amorphous-phase InGaZnO4, Zn atom (bonded to 4 O; 3.97 Å from the defect) at an O vacancy holding two H (charge +2; as one H on metal and a hydroxyl; the missing O was bonded to 1 In, 1 Ga and 1 Zn; nearest metals Zn at 1.9 Å, Ga at 2.0 Å, In at 2.5 Å, Ga at 2.7 Å and Ga at 3.1 Å)
functional: r2SCAN
remark: such values missed their lab check; a learned potential made the glass
quadrupole coupling C_Q of ⁶⁷Zn: 29.8 MHz
field-gradient asymmetry η: 0.46

the reaction CH2CCHC(CH2)OH* → CH2CCHC(CH2)O* + H* on Mo(111)
functional: harmonic transition-state theory on r²SCAN+rVV10//rev-vdW-DF2
remark: the same calculation in rev-vdW-DF2 missed its lab check on barriers
log10 of the forward rate constant in s⁻¹ (200 °C): 12.9
log10 of the forward rate constant in s⁻¹ (300 °C): 13.0
log10 of the forward rate constant in s⁻¹ (400 °C): 13.0
log10 of the backward rate constant in s⁻¹ (300 °C, per site at unit coverages): -0.3
log10 of the reaction probability per collision from the gas (300 °C): 0.0

low-cristobalite SiO2(101) with single (non-geminal) silanols at an areal density of 4.9 nm⁻², ordered monolayer of the silanetriol C11H24O3Si (O-H* + R-Si(OH)3 → O-Si(OH)2R* + H2O, R = undec-10-enyl), 2.45 molecules/nm², 1 per cell
functional: BEEF-vdW on rev-vdW-DF2 geometries
remark: this kind of calculation missed its lab check; such changes were mostly too negative; the silanes aren't cross-linked
change in work function on coating (the step in the vacuum level, with no band bending): 0.14 eV

cyclo-CH2CH2CH2CH2CH2CH2 adsorption structure on Ir(111)
functional: rev-vdW-DF2
zero-point energy change on adsorption: -0.1 eV
net Bader charge on the adsorbate: 0.11 e
work function change on adsorption (one adsorbate per 1.03 nm²): -0.94 eV
highest harmonic wavenumber of the adsorbate: 2971 cm-1

CH2N(ads) → HCN(ads) + H(ads) on the Ru(0001) surface
functional: harmonic transition-state theory on r²SCAN+rVV10//rev-vdW-DF2
remark: the same calculation in rev-vdW-DF2 missed its lab check on barriers
log10 of the forward rate constant in s⁻¹ (200 °C): 4.3
log10 of the forward rate constant in s⁻¹ (300 °C): 5.9
log10 of the forward rate constant in s⁻¹ (400 °C): 7.0
log10 of the backward rate constant in s⁻¹ (300 °C, per site at unit coverages): 4.8

gaseous TiCl4(NCMe), name: (acetonitrile)tetrachlorotitanium
functional: ωB97X-D3(BJ)
shortest Ti-Cl distance (center to ligand): 2.184 Å
longest Ti-Cl distance (center to ligand): 2.195 Å
Ti-N distance: 2.294 Å
smallest Cl-Ti-Cl angle: 98 degrees
largest Cl-Ti-Cl angle: 118 degrees
smallest Cl-Ti-N angle: 82 degrees

monoclinic hafnium oxide, Be_Hf defect, charge state -2, off-site Be (interstitial–vacancy-like), free-carrier scattering neglected, defect concentration 1×10²⁰ cm⁻³, directionally averaged
functional: HSE06 (partly with r²SCAN force constants) + T-matrix and Boltzmann transport
remark: the same calculation in r2SCAN missed its lab check on dopants that give free carriers; the defect's scattering is probably a little low; the host's anharmonic force constants fit less well than usual
lattice thermal conductivity at 200 K: 13.9 W/(m K)
lattice thermal conductivity at 400 K: 7.79 W/(m K)
lattice thermal conductivity at 600 K: 5.59 W/(m K)

Cu (111), bare, reaction Hf(MeCp)2Me(OMe) → Hf(MeCp)2(OMe)* + Me* (Hf(MeCp)2Me(OMe) = methoxo(methyl)bis(methylcyclopentadienyl)hafnium) at a full inhibitor layer of butanethiol (bound by BuSH → C4H9S* + ½ H2; 6.1 per nm²), less one molecule per cell,, 1.48 nm² surface unit cell, gas-phase pressure of 10 Pa
functional: transition-state theory on rev-vdW-DF2//r²SCAN+rVV10
remark: not checked against measurements; a lower path may exist; a product has no bond to the surface, and might desorb; a surface atom is drawn up, over an unknown barrier; an unconfirmed saddle; the product can fall back, so it assumes a further step that takes 1 s; with estimated vibrations
log10 of the net rate per site in s⁻¹, ignoring competing reactions (150 °C): -32.7
log10 of the net rate per site in s⁻¹, ignoring competing reactions (250 °C): -27.5
log10 of the net rate per site in s⁻¹, ignoring competing reactions (350 °C): -25.3

(100) face of β-ZrF4, reaction ZrBr3* + F* → Zr vacancy + ZrFBr3(g) at a top Zr atom (originally bonded to 6 F), cell area 1.54 nm²
functional: r²SCAN+rVV10
remark: not checked against measurements; a state may be metastable
desorption energy of the etch product: 2.75 eV

t-zirconia, K_Zr defect
functional: r2SCAN
Bader charge of the K atom (defect charge -1): 0.81 e
Bader charge of the K atom (defect charge -3): 0.79 e

CH3CH2CH2CH(ads) → CH3CH2CH2C(ads) + H(ads) on TiN(100) with mixed N/Ti termination
functional: optB88-vdW//rev-vdW-DF2
remark: not checked against measurements
reaction energy (each species adsorbed separately): 0.74 eV

β-silicon nitride, C_N–C_Si complex, charge 0, Cs symmetry, local vibrational mode: the 2nd highest of 3, mainly a stretch of N-C, in a phonon gap
functional: HSE06 at r²SCAN's lattice
remark: its lab check passed, but had no case like this; may lie within the host's longitudinal optical band
harmonic wavenumber: 798 cm-1